{"formula": "monoclinic F5K5O6Ti3", "sg": "P21", "xc": "r2SCAN+rVV10", "least principal strain coefficient in a field along the polar axis [pC/N]": -5.0, "largest coupling of a shear thickness vibration [%]": 80.2, "largest transverse coefficient e31,f of a clamped film [C/m²]": 5.34, "largest harvesting figure e31,f²/ε [GPa]": 64.1}
{"formula": "Ca7Mg5Te4O24", "sg": "R3", "xc": "DFT-r2SCAN", "least principal strain coefficient in a field along the polar axis [pC/N]": -2.6, "largest coupling of a shear thickness vibration [%]": 4.3, "largest transverse coefficient e31,f of a clamped film [C/m²]": 0.86, "largest harvesting figure e31,f²/ε [GPa]": 3.5}